DFT results

[DFT-r2SCAN] AgGaOS (space group P3m1): density of states within about 0.2 eV of the Fermi level = 0.359 states/eV per atom
[DFT-PBE] WC-type VN (space group P-6m2) (remark: doubtful): density of states within about 0.2 eV of the Fermi level = 0.146 states/eV per atom
[DFT-PBE] intermetallic AuAl2Bi2 (space group C2/c) (remark: doubtful: it includes the strain energy of another functional's geometry): formation energy = -0.03 eV per atom
[DFT-PBEsol] RuFe2Pd (space group P4/mmm), at 2 GPa (remark: doubtful): net magnetic moment = 0.00 μB per atom
[MACE-MPA-0 (machine-learned potential)] chalcopyrite AgAlSe2, on the lattice of AgGaSe2 (remark: without LO-TO splitting): highest zone-center phonon frequency = 335 cm⁻¹
[DFT-PBEsol] ordered InP0.5As0.5 (space group R3m), -3% biaxial strain in the (0001) plane: energy relative to the unstrained cell = 20.07 meV/atom, mean in-plane stress, positive in tension = -4.119 GPa
[DFT-r2SCAN] AlGaCO (space group R3m) (remark: without LO-TO splitting): highest zone-center phonon frequency = 710 cm⁻¹
[rVV10] tungsten molybdenum sulfide (W2MoS6) (space group P3m1): hole mass (harmonic mean over directions) = 0.713 m_e
[DFT (LDA)] lead cadmium telluride (PbCdTe2) (space group R-3m) (remark: doubtful): density of states within about 0.2 eV of the Fermi level = 0.128 states/eV per atom
[EAM (force field)] intermetallic PdPtNi2 (space group R-3m): shear modulus (Hill average) = 55.97 GPa, Young's modulus (Hill average) = 152.0 GPa, elastic constant C11 = 270.3 GPa, elastic constant C12 = 143.8 GPa, elastic constant C13 = 122.3 GPa, elastic constant C33 = 282.8 GPa
[PBE+U] Eu2ZnSiP (space group Cmc21): net magnetic moment = 2.80 μB per atom
[DFT-HSE06] Mg5Se2Te3 (space group R3m): theoretical smallest direct gap = 2.575 eV
[PBE+D3] Cu2Cd3Sn3O8 (space group C2): theoretical band gap = 0.41 eV
[DFT-PBEsol] intermetallic FeCd13 (space group C2/m): net magnetic moment = 0.13 μB per atom
[DFT-PBEsol] rutile-type CaBr2, +1% uniaxial strain along [110] (remark: without LO-TO splitting): highest zone-center phonon frequency = 210 cm⁻¹
[DFT (LDA)] strontium titanium manganese oxide (Sr2TiMnO6) (space group Fm-3m) (remark: not the ground state; doubtful): mean electron effective mass = 0.53 electron masses